We ran LAK on r2SCAN geometries on an In atom (bonded to 5 O at 2.05 to 2.30 Å) in underdense amorphous InGaZnO4 of density 5.24 g/cm³ (defect-free quenched configuration #8) (remark: such values missed their lab check, which had only other elements; a learned potential made the glass) and found that its C_Q (e²qQ/h) of ¹¹⁵In is -75 MHz.